DFT results

Q: What does rev-vdW-DF2 give for B-substituted Mo(111) (one host atom replaced in the top layer)?
A: The height of B above the clean surface's top atoms is -0.50 Å, the displacement of B from the lattice site is 0.50 Å, the distance from B to the nearest Mo is 2.11 Å, the Bader charge of B is -0.79 e and the largest displacement of a host atom is 0.17 Å.

Task: estimate the rev-vdW-DF2 result for B in place of one Rh atom 0.5 Å below the Si-terminated MnP-type RhSi(011) surface (axes b < a < c, B relaxes off the site).
Answer: height of B above the clean surface's top atoms -2.11 Å, displacement of B from the lattice site 1.97 Å, distance from B to the nearest Si 2.06 Å, distance from B to the nearest Rh 2.19 Å, Bader charge of B -0.80 e and largest displacement of a host atom 0.20 Å

Q: What does rev-vdW-DF2 give for substitutional B at the Nb site 1.2 Å below the Si-terminated NbSi2(10-12) surface (structural relaxation displaces boron from the site) (remark: metastable, as the impurity lies lower away from the site)?
A: The height of B above the clean surface's top atoms is -1.83 Å, the displacement of B from the lattice site is 1.04 Å, the distance from B to the nearest Si is 2.05 Å, the distance from B to the nearest Nb is 2.50 Å, the Bader charge of B is -1.19 e and the largest displacement of a host atom is 1.13 Å.

Q: What does rev-vdW-DF2 give for interstitial B in the subsurface of Co/Si-terminated CoSi(100) (B coverage of 1.3 atoms/nm², most favorable site at most 2.15 Å beneath the surface) (remark: a host atom moved far off its site; metastable, as a structure with a displaced host atom lies lower)?
A: The height of B above the clean surface's top atoms is -0.43 Å, the distance from B to the nearest Co is 1.86 Å, the distance from B to the nearest Si is 2.09 Å and the Bader charge of B is -0.52 e.

Q: What does rev-vdW-DF2 give for Cu(100) with one Cu atom 5.4 Å below the surface replaced by B?
A: The height of B above the clean surface's top atoms is -5.39 Å, the displacement of B from the lattice site is 0.36 Å, the distance from B to the nearest Cu is 2.27 Å, the Bader charge of B is -0.27 e and the largest displacement of a host atom is 0.15 Å.

Q: What does rev-vdW-DF2 give for Al/Co-terminated CoAl(110) with one Co atom 0.2 Å below the surface replaced by B?
A: The height of B above the clean surface's top atoms is -0.37 Å, the displacement of B from the lattice site is 0.53 Å, the distance from B to the nearest Co is 2.06 Å, the distance from B to the nearest Al is 2.16 Å, the Bader charge of B is -1.37 e and the largest displacement of a host atom is 0.28 Å.

Q: What does rev-vdW-DF2 give for B in place of one Ti atom in the top plane of the Ti(0001) surface (remark: magnetic, but relaxed without spin)?
A: The height of B above the clean surface's top atoms is -0.52 Å, the displacement of B from the lattice site is 0.77 Å, the distance from B to the nearest Ti is 2.32 Å, the Bader charge of B is -1.72 e and the largest displacement of a host atom is 0.58 Å.

Q: What does rev-vdW-DF2 give for substitutional B at the Co site 3.8 Å below the Si-terminated CoSi2(111) surface?
A: The height of B above the clean surface's top atoms is -3.77 Å, the displacement of B from the lattice site is 0.01 Å, the distance from B to the nearest Si is 2.27 Å, the Bader charge of B is -1.34 e and the largest displacement of a host atom is 0.08 Å.

Q: What does rev-vdW-DF2 give for the transition state for B penetration into the Ru(0001) surface (1.7 B atoms per nm², between the lowest-energy surface and subsurface (depth ≤ 2.15 Å) sites)?
A: The height of B above the clean surface's top atoms is 0.26 Å, the distance from B to the nearest Ru is 1.90 Å and the Bader charge of B is 0.50 e.

Task: estimate the rev-vdW-DF2 result for the activated complex for boron diffusion into the aluminum-terminated (100) face of RuAl (1.4 B/nm², most stable subsurface site at depth ≤ 2.15 Å ↔ most stable site at depth 2.15–4.3 Å).
Answer: height of B above the clean surface's top atoms -3.42 Å, distance from B to the nearest Ru 1.87 Å, distance from B to the nearest Al 1.95 Å and Bader charge of B -0.47 e

Q: What does rev-vdW-DF2 give for substitutional B at the Al site 4.9 Å below the Al/Sc-terminated Al3Sc(111) surface?
A: The height of B above the clean surface's top atoms is -5.22 Å, the displacement of B from the lattice site is 0.51 Å, the distance from B to the nearest Al is 2.50 Å, the distance from B to the nearest Sc is 2.64 Å, the Bader charge of B is -1.72 e and the largest displacement of a host atom is 0.28 Å.

Q: What does rev-vdW-DF2 give for the transition state for B penetration into the Pt(111) surface (2.1 B/nm², most stable subsurface site at depth ≤ 2.15 Å ↔ most stable site at depth 2.15–4.3 Å)?
A: The height of B above the clean surface's top atoms is -2.42 Å, the distance from B to the nearest Pt is 1.93 Å and the Bader charge of B is 1.11 e.